Calculated properties

The ligand transfer F* + SiCl4 → Cl* + SiFCl3, which hands Cl to the added Al atom (originally bonded to 5 F) on α-AlF₃(01-12) carrying one AlF₃ adspecies (surface area of 1.92 nm² per cell) was studied in HSE06-D3(BJ)//r2SCAN+rVV10 (remark: not checked against measurements; the product has a lower form), where its reaction energy (from the separated reactants to the separated products) equals 0.69 eV and its desorption energy of the gaseous product equals 1.11 eV. the surface reaction cyclo[C(CHCH)CHCHCHCHCH](ads) → cyclo[C(CCH)CHCHCHCHCH](ads) + H(ads) on Mo(110) was studied in rev-vdW-DF2 (remark: not checked against measurements), where its reaction energy (each species adsorbed separately) equals -0.64 eV. Within rev-vdW-DF2, H–N bond cleavage in adsorbed NH, leaving H* and N*, on CoSi(100) with mixed Co/Si termination (remark: not checked against measurements) is found to have a reaction energy (each species adsorbed separately) of 0.68 eV. Within RPBE//rev-vdW-DF2, CCHCHCHC(a) → CCHCHCC(a) + H(a) on CoAl(110)-Al/Co (remark: not checked against measurements) is found to have a reaction energy (each species adsorbed separately) of 0.56 eV. Within r2SCAN+rVV10, the reaction O-H* + Hf(OtBu)4 → O-Hf(OtBu)3* + tBuOH (Hf(OtBu)4 = tetrakis(tert-butoxo)hafnium) on a-WO₃ surface (4.1 OH nm⁻²) representing the native oxide of tungsten (A = 1.46 nm² per cell) (remark: not checked against measurements; one patch of a glass that a learned potential made) is found to have a reaction energy (from the separated reactants to the adsorbed products) of -2.09 eV, a reaction energy (from the separated reactants to the separated products) of -0.81 eV and a desorption energy of the gaseous product of 1.29 eV. Within r2SCAN+rVV10, the etch step F2(g) → F (on 1 Hf) + F (on 2 Hf) (F2 breaking its F-F bond) on bare monoclinic HfO2(-111) (1.31 nm² cell) (remark: not checked against measurements; other bonds change too) is found to have a reaction energy (from the separated reactants to the product) of -3.54 eV. Within r2SCAN+rVV10//rev-vdW-DF2, the reaction SiF* + H* → HF* + Si* on W(110) (remark: not checked against measurements) is found to have a reaction energy (each species adsorbed separately) of 2.12 eV. the dissociation of SiH₂N(C(CH₃)(NCH(CH₃)₂))(CH(CH₃)₂)* into iPr-amd* and SiH₂* on Si-terminated CoSi₂(111) (iPr-amd: N,N'-diisopropylacetamidinate) was studied in r2SCAN+rVV10//rev-vdW-DF2 (remark: not checked against measurements), where its reaction energy (each species adsorbed separately) equals -0.15 eV. Within r2SCAN+rVV10//rev-vdW-DF2, the reaction CH3C(CH2)CH3* → CH3C(CH)CH3* + H* on Rh(111) (remark: not checked against measurements; the slab's lower magnetic state isn't used) is found to have a reaction energy (each species adsorbed separately) of -0.21 eV. the reaction Al(CH3)2ClF* + RhF5* → Rh(CH3)F5* + Al(CH3)ClF* on Al/Rh-terminated RhAl(110) was studied in r2SCAN+rVV10//rev-vdW-DF2 (remark: this method puts whole depositions too far uphill), where its reaction energy (each species adsorbed separately) equals 0.96 eV. Within RPBE//r2SCAN+rVV10, the reaction PHC(CH3)3* → PH2* + CH2C(CH3)2(g) (β-hydride elimination; the group's β H atom goes to the P atom that bore the alkyl) at the two atoms of one dimer (Ge-PHC(CH3)3 and Ge-H) on Si(001)-(2×1) with its surface layer replaced by Ge, otherwise H-covered (A = 2.36 nm² per surface cell) (remark: not checked against measurements) is found to have a reaction energy (to the separated products) of 0.18 eV, a reaction energy (to the adsorbed products, before desorption) of 0.28 eV and a desorption energy of the gaseous product of -0.10 eV. Within optB88-vdW//rev-vdW-DF2, the reaction TiH(CH3)Cl2* + H* → Ti(CH3)Cl2* + H2* on Al-terminated Al3Ti(110) (remark: this method puts whole depositions too far uphill) is found to have a reaction energy (each species adsorbed separately) of 0.64 eV. Within rev-vdW-DF2, the transformation of surface-bound Ta(NH₃)Br₅ into surface-bound Ta(HBr)(NH₂)Br₄ on the nitrogen-terminated (10-11) face of epsilon-TaN (remark: this method puts whole depositions too far uphill) is found to have a reaction energy (each species adsorbed separately) of 0.84 eV. Within optB88-vdW//r2SCAN+rVV10, the reaction MoCl5 → MoCl4* + Cl* at a full inhibitor layer of acetic acid (bound by AcOH → C2H3O2* + ½ H2; 7.6 per nm²), less one molecule per cell, on bare Ru(0001) (1.57 nm² cell) (remark: not checked against measurements; the inhibitors move aside, over an unknown barrier) is found to have a reaction energy (from the separated reactants to the adsorbed products) of -1.96 eV. Within rev-vdW-DF2, CCHCH(O)CHC* dissociation to CCHCHCHC* + O* at the (111) surface of iridium (remark: not checked against measurements) is found to have a reaction energy (each species adsorbed separately) of -0.71 eV. the reaction PO* → O* + P* on Co(0001) was studied in RPBE//rev-vdW-DF2 (remark: not checked against measurements), where its reaction energy (each species adsorbed separately) equals 0.00 eV. Within optB88-vdW//rev-vdW-DF2, the reaction TiI4* + SiH3* → TiI3* + SiH3I* on Si-terminated C49-TiSi2(021) (axes a < c < b) (remark: this method puts whole depositions too far uphill; the surface itself rearranges) is found to have a reaction energy (each species adsorbed separately) of 1.02 eV. The reaction B-N + HF → B-F + H-N of one molecule with one B-N bond in non-crystalline SiBCN with 8 atom % H (represented by Si₂₈B₂₄N₅₄C₈H₁₀) (at one 1.44 Å bond picked for a low transition state, with the attacked B bonded to 3 N, and the leaving N to 1 H, 1 B and 1 Si at angles of 116° and 118° to the bond) was studied in PBE0-D3(BJ) on r2SCAN+rVV10 geometries (remark: the same calculation in r2SCAN+rVV10 missed its lab check on reaction energies; the glass is a bond-switching model; this glass's gap and easiest reactions may be those of defects; the attacked bond doesn't fully break), where its reaction energy (from the free gas and the empty glass, negative if favourable) equals -0.95 eV. The reaction thiophene → C4H3S* + H* (by C-H scission, on the surface's metal atoms) on clean (100) surface of TiN (A = 1.16 nm² per cell) was studied in RPBE//r2SCAN+rVV10 (remark: not checked against measurements), where its reaction energy (from the separated reactants to the adsorbed products) equals 1.12 eV. Within RPBE//rev-vdW-DF2, the reaction Ru(CH3C(O)CC(CH3)O)(acac)2* → Ru(acac)2* + CH3C(O)CC(CH3)O* on Al-terminated RuAl(100) (acac: acetylacetonate) (remark: this method puts whole depositions too far uphill; close to its periodic image, so may depend on the cell's size) is found to have a reaction energy (each species adsorbed separately) of -2.50 eV. Within rev-vdW-DF2, Al(CH₃)₂Cl(ads) → Al(CH₃)₂(ads) + Cl(ads) on Al-terminated γ-TiAl(110) (remark: this method puts whole depositions too far uphill) is found to have a reaction energy (each species adsorbed separately) of 0.38 eV. Within RPBE//r2SCAN+rVV10, the reaction O-SiH2(NHtBu)* → O-SiH2(NH2)* + Me2C=CH2 (alkene elimination; following O-H* + SiH2(NHtBu)2 → O-SiH2(NHtBu)* + tBuNH2; the grafted Si is bonded to one O of the surface) on α-cristobalite SiO2(101) with 4.9 single silanols per nm² (1.63 nm² cell) (remark: not checked against measurements) is found to have a reaction energy (to the separated products) of 0.11 eV, a reaction energy (to the adsorbed products, before desorption) of 0.46 eV and a desorption energy of the gaseous product of -0.35 eV. The reaction N-H* + MoO2Cl2 → N-MoOCl2(OH)* on AlN(0001) surface terminated by NH₂ on three quarters of the top Al and by NH₃ on the remaining quarter (A = 1.00 nm² per cell) was studied in HSE06-D3(BJ)//r2SCAN+rVV10 (remark: not checked against measurements; other bonds change too; the polar slab has an unscreened field), where its reaction energy (from the separated reactants to the adsorbed products, with the surface annealed) equals -1.31 eV. Within RPBE//rev-vdW-DF2, the fragmentation of adsorbed Al(CH₃O)Cl₂ into AlCl₂ and CH₃O adspecies on Al-terminated Al₃Ta(110) (remark: this method puts whole depositions too far uphill) is found to have a reaction energy (each species adsorbed separately) of 0.74 eV. Within HSE06-D3(BJ)//r2SCAN+rVV10, the etch step F2(g) → 2 F (each on 1 Ni) (F2 breaking its F-F bond) on adsorbate-free NiO(100) (surface area of 1.38 nm² per cell) (remark: not checked against measurements; no Hubbard U) is found to have a reaction energy (from the separated reactants to the product) of -2.07 eV. Within r2SCAN+rVV10//rev-vdW-DF2, the surface reaction HfNCl₂_ads → HfCl₂_ads + N_ads on HfN(100) terminated by both Hf and N atoms (remark: this method puts whole depositions too far uphill; the program warned about an electronic state) is found to have a reaction energy (each species adsorbed separately) of 2.31 eV. Within RPBE//r2SCAN+rVV10, the reaction GeH3* → GeH2* + H* (decomposition of an adsorbed fragment; the group's H moves to a surface Ge atom that is bonded to its site, and its Ge atom bonds to a surface Ge atom that is bonded to its site) at neighbouring atoms of two dimers in one row (Ge-GeH3 and Ge-H) on Ge(001)-(2×1) with no spectator adsorbates around the reaction site (A = 2.56 nm² per surface cell) (remark: not checked against measurements; a state with two lone dangling bonds may have a lower, spin-polarized form) is found to have a reaction energy of 0.36 eV. Within r2SCAN+rVV10, the etch step SF6(g) → F (on 1 Zr) + F (on 2 Zr) + SF4 (on 1 Zr), where the SF4 is held only through its F, with no bond from its S to the surface (SF6 breaking its S-F bond) on clean (-111)-oriented slab of monoclinic ZrO₂ (surface area of 1.33 nm² per cell) (remark: not checked against measurements; the path was followed in a higher electronic state) is found to have a reaction energy (from the separated reactants to the product) of -0.30 eV. Within RPBE//rev-vdW-DF2, the fragmentation of adsorbed SiClCH₃ into CH₃ and SiCl adspecies on Si-terminated NbSi₂(10-12) (remark: not checked against measurements) is found to have a reaction energy (each species adsorbed separately) of -0.35 eV. Within optB88-vdW//r2SCAN+rVV10, the reaction Ru(EtCp)2 → C14H17Ru* + H* (by C-H scission; Ru(EtCp)2 = bis(ethylcyclopentadienyl)ruthenium) at a full inhibitor layer of acetic acid (bound by AcOH + OH* → C2H3O2* + H2O; 5.6 per nm²) on Cu₂O(100) with 5.6 bridging OH/nm² (model of native copper oxide) (A = 1.43 nm² per cell) (remark: not checked against measurements; other bonds change too) is found to have a reaction energy (from the separated reactants to the adsorbed products) of 1.50 eV. the reaction ZrI4* + H* → ZrI3* + HI* on Si-terminated ZrSi2(021) (axes c < a < b) was studied in RPBE//rev-vdW-DF2 (remark: this method puts whole depositions too far uphill), where its reaction energy (each species adsorbed separately) equals 1.21 eV. The reaction Cl* + H* → HCl(g) (recombinative desorption) at neighbouring atoms of two dimers in one row (Si-Cl and Si-H) on otherwise clean pseudomorphic Si₀.₂₅Ge₀.₇₅(001)-2×1 on Si (−3.0% in-plane strain) (A = 2.36 nm² per surface cell) was studied in HSE06-D3(BJ)//r2SCAN+rVV10 (remark: not checked against measurements; a state with two lone dangling bonds may have a lower, spin-polarized form; one random arrangement of the alloy), where its reaction energy (to the separated products) equals 2.55 eV, its reaction energy (to the adsorbed products, before desorption) equals 2.13 eV and its desorption energy of the gaseous product equals 0.41 eV.